Simulation summary

Task: estimate the r2SCAN-L result for LaLuO3 (Imma).
Answer: electron effective mass 1.12 mₑ

Q: What does r2SCANh give for MgAl2SnO6 (P-3m1) (at 4.5 GPa)?
A: The calculated lowest direct band-gap energy E_dir is 1.577 eV and the median energy of optical excitations is 12.26 eV.

Task: estimate the optPBE-vdW result for BaCeCo₂O₆ (P4/mmm) (at 4 GPa) (remark: doubtful).
Answer: largest single-site spin moment (m_max) 0.079 μ_B

Task: estimate the r2SCAN+SOC result for V2WNb2 (R-3m) (on the lattice of V2WMn2).
Answer: calculated electronic band gap 0.00 eV

Q: What does HSE06 give for CaZnV₂O₇ (C2)?
A: The calculated lowest direct band-gap energy E_dir is 4.608 eV, the VRH shear modulus G is 27.58 GPa, the E_Hill is 75.19 GPa, the polycrystalline Poisson's ratio ν (Hill average) is 0.363, the isotropic aggregate VP is 5.944 km/s and the transverse wave speed cT in a polycrystalline solid is 2.757 km/s.

Q: What does Stillinger-Weber (force field) give for Cd4ZnS5 (R3m) (+1.6% biaxial strain in the (0001) plane)?
A: The atomic volume is 24.2 Å³ per atom.

Task: estimate the r2SCAN result for YRuPO (P4/nmm).
Answer: a-axis lattice constant 3.964 angstrom, c 7.934 angstrom, mass per unit volume 6.311 g/cm3, mean NN distance 2.278 angstrom, shortest Ru nearest-neighbour distance 2.308 angstrom and maximum distance from Ru to its first-shell neighbors 2.308 angstrom

Q: What does r2SCAN give for lonsdaleite (C) (P63/mmc)?
A: The ΘD (elastic) is 2284 K.
Experiment gives C (diamond, Fd-3m) a Debye temperature of 2240 K (0 K).